DFT results

LaAsP in #14 by r2SCAN → mean electron mass 0.44 electron masses
C$_{16}$H$_{8}$F$_{4}$I$_{2}$N$_{2}$O$_{2}$ in #2 by r2SCAN+rVV10 → mean electron mass 1.90 electron masses
NaLiIrF6 in P-31c by r2SCAN → mean electron mass 17.00 electron masses
K$_{2}$Mn(SeO$_{4}$)$_{2}$·2H$_{2}$O in #2 by r2SCAN+U → mean electron mass 0.58 electron masses
SiAsSe$_{3}$ in #148 by r2SCAN+rVV10 → mean electron mass 0.56 electron masses
AgCoF$_{4}$ in #14 by r2SCAN+U → mean electron mass 5.70 electron masses
C$_{18}$H$_{22}$Br$_{4}$Hg$_{2}$S$_{2}$ in #2 by r2SCAN+rVV10 → mean electron mass 6.20 electron masses
CsRbRu2S4 in Cm by r2SCAN+rVV10 → mean electron mass 3.60 electron masses
monoclinic Y2Ag2US6 in C2/m, monoclinic by r2SCAN → mean electron mass 3.10 electron masses
Zn2MnWO6 in P21/c by r2SCAN+U → mean electron mass 2.00 electron masses
Na$_{2}$SrMg(PO$_{4}$)$_{2}$ in #15 by r2SCAN → mean electron mass 0.48 electron masses
CsKGeBr$_{4}$ in #107 by r2SCAN+rVV10 → mean electron mass 0.26 electron masses
Na$_{2}$Hf(PO$_{4}$)$_{2}$ in #147 by r2SCAN → mean electron mass 2.70 electron masses
C$_{15}$H$_{15}$F$_{3}$N$_{2}$O$_{2}$S in #2 by r2SCAN+rVV10 → mean electron mass 5.30 electron masses
SnO(SO$_{4}$) in #15 by r2SCAN → mean electron mass 0.63 electron masses
SmCuW$_{2}$O$_{8}$ in #2 by r2SCAN → mean electron mass 4.50 electron masses
Na3Pr2SmSe6 in C2/m by r2SCAN+rVV10 → mean electron mass 0.49 electron masses
SrTbCuTe3 in Cmcm by r2SCAN+rVV10 → mean electron mass 0.53 electron masses
C15H16O3S in Pc by r2SCAN+rVV10 → mean electron mass 3.50 electron masses
RaSr$_{3}$Co$_{4}$O$_{12}$ in #1 by r2SCAN+U → mean electron mass 20.00 electron masses
monoclinic Tl5USe5 in C2/m, monoclinic by r2SCAN+rVV10 → mean electron mass 3.20 electron masses
Bi2ScO4I in P4/mmm by r2SCAN → mean electron mass 0.24 electron masses
C16H22ORu in P-1 by r2SCAN+rVV10 → mean electron mass 2.70 electron masses
Ni$_{2}$Al$_{2}$Se$_{5}$ in #164 by r2SCAN+rVV10 → mean electron mass 1.80 electron masses
TlBeCl3 in C2/m by r2SCAN+rVV10 → mean electron mass 0.54 electron masses
Cs2CdGeCl6 in Fm-3m by r2SCAN+rVV10 → mean electron mass 0.32 electron masses
Ca$_{3}$Fe$_{2}$O$_{5}$Cl$_{2}$ in #139 by r2SCAN+U+rVV10 → mean electron mass 26.00 electron masses
Gd$_{2}$HfO$_{5}$ in #62 by r2SCAN → mean electron mass 0.61 electron masses
Tb$_{3}$YN$_{4}$ in #65 by r2SCAN → mean electron mass 0.19 electron masses
Cs$_{2}$Li$_{2}$PuTe$_{4}$ in #12 by r2SCAN+rVV10 → mean electron mass 6.50 electron masses
Cs$_{3}$InSe$_{3}$ in #12 by r2SCAN+rVV10 → mean electron mass 0.32 electron masses
Na$_{3}$MnIn$_{3}$S$_{8}$ in #166 by r2SCAN → mean electron mass 1.90 electron masses